Simulation summary

Within r²SCAN, a freestanding 1.25-nm-diameter nanowire oriented along the [100] direction of NbAs (I41md, #109) (24 atoms per unit cell, composition Nb12As12) is found to have a broken-bond fraction of the ideal bulk-truncated structure (bulk bonds ≤ 3.16 Å) of 18 % and a fraction of atoms with CN < CN_bulk in the ideal bulk-truncated structure of 50 %.

Within r²SCAN, a free-standing 0.47 nm diameter [100] nanowire of TiSi2 (Fddd) (with a the shortest axis and c the longest, 6 atoms per repeat, as Ti2Si4) is found to have a broken-bond fraction of the ideal bulk-truncated structure (bulk bonds ≤ 3.06 Å) of 50 % and a fraction of atoms with CN < CN_bulk in the ideal bulk-truncated structure of 100 %.